Formula  Symmetry  Method  Remark  Electron band mass [m0]
NaLi2Nb3Rh3In3  Imm2, #44  hybrid DFT (HSE06)  doubtful  0.29